Calculated properties

At the r2SCAN on r2SCAN+rVV10 geometries level, one H2O molecule in vitreous TiO2 (at the migration bottleneck of one glass model, inside a ring with 5 Ti and 5 O members, centred 1.4 Å from the nearest atom before gas insertion, tightest contact 1.41 Å from guest H to host O) (remark: not checked against measurements; a learned potential made the glass; bonds of the glass change; for the intact gas, which may also react with the glass) shows an Ea for permeation (highest transition state on the easiest route through the glass vs. the free gas) of 1.08 eV and a diffusion barrier (highest point on the lowest-barrier path through the glass, relative to the lowest-energy site) of 1.59 eV.
At the r2SCAN+rVV10 level, one H2 molecule in amorphous SiOₓ with x = 1.75 (modelled as Si40O70) (at one cell's bottleneck, in a ring of 10 Si and 9 O atoms, centred 2.15 Å from the nearest atom of the undisturbed glass, closest contact H to O 2.30 Å) (remark: not checked against measurements; the glass is a bond-switching model) shows an Ea for permeation (highest transition state on the easiest route through the glass vs. the free gas) of 0.37 eV, a diffusion barrier (highest point on the lowest-barrier path through the glass, relative to the lowest-energy site) of 0.51 eV and a ZPE correction to the activation energy of permeation of 0.12 eV.
According to r2SCAN on r2SCAN+rVV10 geometries, one NO molecule in a-SiCN:H (39 at.% H, Si36N22C28H54) (remark: not checked against measurements; the glass is a bond-switching model; the search can miss sites where the gas takes an electron or reacts; in some cells the barrier is only a lower bound for its path, or the top is approximate, as no saddle converged) has an overall permeation barrier along the optimal minimum-energy path (MEP) through the glass, referenced to the isolated gas species (5-cell median) of 0.40 eV and an activation energy for diffusion, from the most stable site to the top of the easiest path through the glass (median of 5 cells) of 0.47 eV.
According to PBE0-D3(BJ) on r2SCAN+rVV10 geometries, one He atom in organosilicate glass (SiCOH) with two methyl groups to three Si (modelled as Si27C18O45H54) (remark: not checked against measurements; the glass is a bond-switching model; in some cells the gas only turns or shifts at the saddle, or a lower path may be missing, or what the saddle joins is unconfirmed, or the barrier is only a lower bound for its path) has an overall permeation barrier along the optimal minimum-energy path (MEP) through the glass, referenced to the isolated gas species (5-cell median) of 0.06 eV and an activation energy for diffusion, from the most stable site to the top of the easiest path through the glass (median of 5 cells) of 0.11 eV.
At the rev-vdW-DF2 on r2SCAN+rVV10 geometries level, one H2 molecule in H12Si108 model of a-Si:H with 10% H (bottleneck of a single cell, Si12 ring, center 1.46 Å from nearest unperturbed host atom, min. contact H–H 1.70 Å) (remark: not checked against measurements; a learned potential made the glass; for the intact gas, which may also react with the glass) shows an Ea for permeation (highest transition state on the easiest route through the glass vs. the free gas) of 1.02 eV and a diffusion barrier (highest point on the lowest-barrier path through the glass, relative to the lowest-energy site) of 1.03 eV.
According to r2SCAN+rVV10, one H2 molecule in amorphous organosilicate dielectric (SiCOH) with a CH2 bridge fraction of 0.25 (model composition Si32C16O48H32) (remark: not checked against measurements; the glass is a bond-switching model; in some cells the top is approximate, as no saddle converged) has an overall permeation barrier along the optimal minimum-energy path (MEP) through the glass, referenced to the isolated gas species (5-cell median) of 0.23 eV, an E_perm incl. ZPE (top of easiest path through the glass vs. free gas, median of 5 cells) of 0.32 eV, an activation energy for diffusion, from the most stable site to the top of the easiest path through the glass (median of 5 cells) of 0.35 eV and a median ZPE-corrected diffusion barrier over 5 cells, from the most stable site to the highest point of the easiest path through the amorphous network of 0.39 eV.
According to r2SCAN on r2SCAN+rVV10 geometries, one HF molecule in vitreous SiO2 (at the migration bottleneck of one glass model, inside a ring with 8 Si and 8 O members, centred 2.17 Å from the nearest atom before gas insertion, tightest contact 1.58 Å from guest H to host O) (remark: not checked against measurements; a learned potential made the glass) has an Ea for permeation (highest transition state on the easiest route through the glass vs. the free gas) of 0.09 eV and a diffusion barrier (highest point on the lowest-barrier path through the glass, relative to the lowest-energy site) of 0.44 eV.
At the r2SCAN on r2SCAN+rVV10 geometries level, one Xe atom in amorphous sp²-bonded BN (at one cell's bottleneck, in a ring of 7 B and 7 N atoms, centred 0.94 Å from the nearest atom of the undisturbed glass, closest contact Xe to N 2.58 Å) (remark: not checked against measurements; the glass is a bond-switching model; bonds of the glass change) shows an Ea for permeation (highest transition state on the easiest route through the glass vs. the free gas) of 8.06 eV and a diffusion barrier (highest point on the lowest-barrier path through the glass, relative to the lowest-energy site) of 8.05 eV.
At the rev-vdW-DF2 on r2SCAN+rVV10 geometries level, one N2 molecule in amorphous Si4O5N2 (at one cell's bottleneck, in a ring of 6 Si, 1 N and 5 O atoms, centred 1.98 Å from the nearest atom of the undisturbed glass, closest contact N to O 2.49 Å) (remark: not checked against measurements; a learned potential made the glass) shows an Ea for permeation (highest transition state on the easiest route through the glass vs. the free gas) of 1.75 eV and a diffusion barrier (highest point on the lowest-barrier path through the glass, relative to the lowest-energy site) of 1.99 eV.
According to r2SCAN on r2SCAN+rVV10 geometries, one He atom in amorphous InGaZnO4 (at one cell's bottleneck, in a ring of 3 Ga, 2 In, 1 Zn and 6 O atoms, centred 1.22 Å from the nearest atom of the undisturbed glass, closest contact He to O 2.02 Å) (remark: not checked against measurements; a learned potential made the glass; bonds of the glass change) has an Ea for permeation (highest transition state on the easiest route through the glass vs. the free gas) of 1.54 eV and a diffusion barrier (highest point on the lowest-barrier path through the glass, relative to the lowest-energy site) of 1.41 eV.
According to r2SCAN on r2SCAN+rVV10 geometries, one He atom in organosilica glass (SiCOH) with equimolar CH3 and Si (model composition Si22C22O33H66) (remark: not checked against measurements; the glass is a bond-switching model; in some cells the top is approximate, as no saddle converged) has an overall permeation barrier along the optimal minimum-energy path (MEP) through the glass, referenced to the isolated gas species (5-cell median) of 0.23 eV and an activation energy for diffusion, from the most stable site to the top of the easiest path through the glass (median of 5 cells) of 0.23 eV.
At the rev-vdW-DF2 on r2SCAN+rVV10 geometries level, one Kr atom in borophosphosilicate glass with three B and two P to 14 Si (modelled as Si28B6P4O75) (at one cell's bottleneck, in a ring of 5 Si, 2 B and 7 O atoms, centred 2.01 Å from the nearest atom of the undisturbed glass, closest contact Kr to O 2.63 Å) (remark: not checked against measurements; the glass is a bond-switching model; bonds of the glass change; counted from a lower form of the glass) shows an Ea for permeation (highest transition state on the easiest route through the glass vs. the free gas) of 2.30 eV and a diffusion barrier (highest point on the lowest-barrier path through the glass, relative to the lowest-energy site) of 2.47 eV.
At the PBE0-D3(BJ) on r2SCAN+rVV10 geometries level, one HF molecule in fluorinated silica glass (SiOF) at 7 at.% F (simulated as Si36F8O68) (remark: not checked against measurements; the glass is a bond-switching model; in some cells the gas only turns or shifts at the saddle) shows an overall permeation barrier along the optimal minimum-energy path (MEP) through the glass, referenced to the isolated gas species (5-cell median) of 0.00 eV and an activation energy for diffusion, from the most stable site to the top of the easiest path through the glass (median of 5 cells) of 0.36 eV.
At the r2SCAN on r2SCAN+rVV10 geometries level, one H2O molecule in amorphous SiBCN (hydrogen content 8 at.%, cell composition Si28B24N54C8H10) (remark: not checked against measurements; the glass is a bond-switching model; for the intact gas, which may also react with the glass; may be too low, as a cell with no path isn't counted; in some cells what the saddle joins is unconfirmed, or the barrier is only a lower bound for its path, or a lower path may be missing, or the gas only turns or shifts at the saddle) shows an overall permeation barrier along the optimal minimum-energy path (MEP) through the glass, referenced to the isolated gas species (4-cell median) of 0.46 eV and an activation energy for diffusion, from the most stable site to the top of the easiest path through the glass (median of 4 cells) of 1.40 eV.
At the r2SCAN on r2SCAN+rVV10 geometries level, one CH4 molecule in amorphous SiOCN (hydrogen content 11 at.%, cell composition Si40O40N18C10H14) (bottleneck of a single cell, ring of 9 Si + 6 N + 3 O, center 1.74 Å from nearest unperturbed host atom, min. contact H–H 1.84 Å) (remark: not checked against measurements; the glass is a bond-switching model) shows an Ea for permeation (highest transition state on the easiest route through the glass vs. the free gas) of 1.52 eV and a diffusion barrier (highest point on the lowest-barrier path through the glass, relative to the lowest-energy site) of 1.64 eV.
At the r2SCAN on r2SCAN+rVV10 geometries level, one Kr atom in amorphous AlN (at one cell's bottleneck, in a ring of 6 Al and 6 N atoms, centred 1.61 Å from the nearest atom of the undisturbed glass, closest contact Kr to Al 2.47 Å) (remark: not checked against measurements; a learned potential made the glass; bonds of the glass change; a lower path may be missing) shows an Ea for permeation (highest transition state on the easiest route through the glass vs. the free gas) of 9.50 eV and a diffusion barrier (highest point on the lowest-barrier path through the glass, relative to the lowest-energy site) of 5.89 eV.
According to rev-vdW-DF2 on r2SCAN+rVV10 geometries, one Ar atom in vitreous HfO2 (at the migration bottleneck of one glass model, inside a ring with 5 Hf and 5 O members, centred 1.35 Å from the nearest atom before gas insertion, tightest contact 2.39 Å from guest Ar to host O) (remark: not checked against measurements; a learned potential made the glass; bonds of the glass change; a lower path may be missing) has an Ea for permeation (highest transition state on the easiest route through the glass vs. the free gas) of 6.85 eV and a diffusion barrier (highest point on the lowest-barrier path through the glass, relative to the lowest-energy site) of 5.13 eV.
According to r2SCAN on r2SCAN+rVV10 geometries, one NH3 molecule in P-doped silica glass (PSG, atomic P/Si = 1/8, Si32P4O74 supercell) (remark: not checked against measurements; the glass is a bond-switching model; in some cells a lower path may be missing) has an overall permeation barrier along the optimal minimum-energy path (MEP) through the glass, referenced to the isolated gas species (5-cell median) of 0.37 eV and an activation energy for diffusion, from the most stable site to the top of the easiest path through the glass (median of 5 cells) of 1.01 eV.
According to PBE0-D3(BJ) on r2SCAN+rVV10 geometries, one Xe atom in a-C:H (36 at.% H, C96H54) (in the bottleneck ring (15 C) of one supercell, centered 0.39 Å from the nearest atom of the undistorted network, nearest contact 2.04 Å (Xe–C)) (remark: not checked against measurements; the glass is a bond-switching model; the gas is partly an ion, which semilocal DFT favours) has an Ea for permeation (highest transition state on the easiest route through the glass vs. the free gas) of 9.05 eV and a diffusion barrier (highest point on the lowest-barrier path through the glass, relative to the lowest-energy site) of 9.43 eV.
At the PBE0-D3(BJ) on r2SCAN+rVV10 geometries level, one triplet O2 molecule in vitreous Si2N2O (single-cell bottleneck, center-to-nearest-atom distance 1.54 Å in the pristine glass, closest approach 2.22 Å between O and N) (remark: not checked against measurements; a learned potential made the glass; the search can miss sites where the gas takes an electron or reacts; for the intact gas, which may also react with the glass; the gas reacts beyond the saddle) shows an Ea for permeation (highest transition state on the easiest route through the glass vs. the free gas) of 3.73 eV and a diffusion barrier (highest point on the lowest-barrier path through the glass, relative to the lowest-energy site) of 3.23 eV.
At the r2SCAN+rVV10 level, one H2 molecule in vitreous GeS2 (single-cell bottleneck, center-to-nearest-atom distance 2.27 Å in the pristine glass, closest approach 2.56 Å between H and S) (remark: not checked against measurements; a learned potential made the glass; the top is approximate, as no saddle converged) shows an Ea for permeation (highest transition state on the easiest route through the glass vs. the free gas) of 0.30 eV, a diffusion barrier (highest point on the lowest-barrier path through the glass, relative to the lowest-energy site) of 0.42 eV and a ZPE correction to the activation energy of permeation of 0.09 eV.
According to r2SCAN+rVV10, one Ar atom in BSG (Si30B8O72, B:Si = 4:15) (remark: not checked against measurements; the glass is a bond-switching model) has an overall permeation barrier along the optimal minimum-energy path (MEP) through the glass, referenced to the isolated gas species (5-cell median) of 0.88 eV, an E_perm incl. ZPE (top of easiest path through the glass vs. free gas, median of 5 cells) of 0.90 eV, an activation energy for diffusion, from the most stable site to the top of the easiest path through the glass (median of 5 cells) of 1.13 eV and a median ZPE-corrected diffusion barrier over 5 cells, from the most stable site to the highest point of the easiest path through the amorphous network of 1.14 eV.
At the r2SCAN+rVV10 level, one Ne atom in Si44N62H26 model of a-SiN:H with 20% hydrogen content (at the bottleneck found in one amorphous cell, encircled by 8 Si and 8 N atoms, centered 1.87 Å from the closest unperturbed network atom, Ne and H making the closest contact at 2.12 Å) (remark: not checked against measurements; the glass is a bond-switching model; the barrier is only a lower bound for its path; the top is approximate, as no saddle converged) shows an Ea for permeation (highest transition state on the easiest route through the glass vs. the free gas) of 1.14 eV, a diffusion barrier (highest point on the lowest-barrier path through the glass, relative to the lowest-energy site) of 1.13 eV and a ZPE correction to the activation energy of permeation of 0.04 eV.
According to r2SCAN+rVV10, one N2 molecule in vitreous HfSiO4 (at the bottleneck of one simulation cell, within a ring of 1 Hf, 5 Si and 6 O, centered 1.87 Å from the nearest atom of the unperturbed glass, shortest contact N···O 2.42 Å) (remark: not checked against measurements; a learned potential made the glass) has an Ea for permeation (highest transition state on the easiest route through the glass vs. the free gas) of 1.76 eV, a diffusion barrier (highest point on the lowest-barrier path through the glass, relative to the lowest-energy site) of 1.80 eV and a ZPE correction to the activation energy of permeation of 0.06 eV.
At the r2SCAN on r2SCAN+rVV10 geometries level, one H2O molecule in vitreous Al2SiO5 (at the bottleneck of one simulation cell, within a ring of 4 Al, 2 Si and 6 O, centered 1.54 Å from the nearest atom of the unperturbed glass, shortest contact H···O 1.48 Å) (remark: not checked against measurements; a learned potential made the glass; bonds of the glass change; for the intact gas, which may also react with the glass; a lower path may be missing) shows an Ea for permeation (highest transition state on the easiest route through the glass vs. the free gas) of 0.69 eV and a diffusion barrier (highest point on the lowest-barrier path through the glass, relative to the lowest-energy site) of 1.96 eV.
At the r2SCAN on r2SCAN+rVV10 geometries level, one HF molecule in OH-containing amorphous SiO2 (OH/Si molar ratio 1/6, cell composition Si36O75H6) (remark: not checked against measurements; the glass is a bond-switching model; in some cells a lower path may be missing) shows an overall permeation barrier along the optimal minimum-energy path (MEP) through the glass, referenced to the isolated gas species (5-cell median) of 0.10 eV and an activation energy for diffusion, from the most stable site to the top of the easiest path through the glass (median of 5 cells) of 0.63 eV.
According to r2SCAN+rVV10, one Ne atom in vitreous Nb2O5 (at the migration bottleneck of one glass model, inside a ring with 7 Nb and 7 O members, centred 1.17 Å from the nearest atom before gas insertion, tightest contact 2.35 Å from guest Ne to host O) (remark: not checked against measurements; a learned potential made the glass; bonds of the glass change; the top is approximate, as no saddle converged) has an Ea for permeation (highest transition state on the easiest route through the glass vs. the free gas) of 0.80 eV, a diffusion barrier (highest point on the lowest-barrier path through the glass, relative to the lowest-energy site) of 0.96 eV and a ZPE correction to the activation energy of permeation of 0.03 eV.
According to PBE0-D3(BJ) on r2SCAN+rVV10 geometries, one Ar atom in Si42C10O64 model of amorphous silicon oxycarbide containing 9 at.% carbon and no hydrogen (at the bottleneck of one simulation cell, within a ring of 10 Si, 1 C and 9 O, centered 2.33 Å from the nearest atom of the unperturbed glass, shortest contact Ar···O 2.57 Å) (remark: not checked against measurements; the glass is a bond-switching model) has an Ea for permeation (highest transition state on the easiest route through the glass vs. the free gas) of 0.90 eV and a diffusion barrier (highest point on the lowest-barrier path through the glass, relative to the lowest-energy site) of 1.16 eV.
According to r2SCAN+rVV10, one H2O molecule in hydrogenated amorphous silicon carbonitride (SiCN:H) with 21% H (modelled as Si46N32C26H28) (at one cell's bottleneck, in a ring of 9 Si, 4 C and 5 N atoms, centred 1.68 Å from the nearest atom of the undisturbed glass, closest contact H to N 1.52 Å) (remark: not checked against measurements; the glass is a bond-switching model; for the intact gas, which may also react with the glass) has an Ea for permeation (highest transition state on the easiest route through the glass vs. the free gas) of 0.62 eV, a diffusion barrier (highest point on the lowest-barrier path through the glass, relative to the lowest-energy site) of 1.38 eV and a ZPE correction to the activation energy of permeation of 0.09 eV.
According to r2SCAN on r2SCAN+rVV10 geometries, one N2 molecule in vitreous Al2O3 (single-cell bottleneck, center-to-nearest-atom distance 1.65 Å in the pristine glass, closest approach 1.89 Å between N and Al) (remark: not checked against measurements; a learned potential made the glass; bonds of the glass change; for the intact gas, which may also react with the glass; the gas only turns or shifts at the saddle; the gas is partly an ion, which semilocal DFT favours; a lower path may be missing) has an Ea for permeation (highest transition state on the easiest route through the glass vs. the free gas) of 5.76 eV and a diffusion barrier (highest point on the lowest-barrier path through the glass, relative to the lowest-energy site) of 4.86 eV.